Simulation summary

C10H6Tl2F4N4 (space group C2/m, no. 12) (at p = 1 GPa) was studied in HSE06+D3(BJ) (remark: without LO-TO splitting), where its highest Γ-point phonon frequency equals 3344 cm-1.